Task: estimate the DFT (r2SCAN) result for the cobalt tungsten phosphide CoWP (Pnma).
Answer: density of states within about 0.4 eV of the Fermi level 0.552 states/eV per atom

Q: What does PET-OMat-S (machine-learned potential) give for Al4Nb3C6 (R-3m) (remark: without LO-TO splitting)?
A: The highest zone-center phonon is 785 cm-1.

Task: estimate the MACE-MPA-0 (machine-learned potential) result for the lithium tantalum niobium oxide Li2TaNbO6 (R-3).
Answer: elastic constant C44 105.3 GPa, Poisson's ratio (Hill average) 0.224, longitudinal speed of sound in a polycrystal 6.816 km/s, transverse speed of sound in a polycrystal 4.063 km/s and elastic Debye temperature 601.6 K

Q: What does DFT (LDA) give for InGaSeTe (R3m)?
A: The volume is 28 Å³/atom.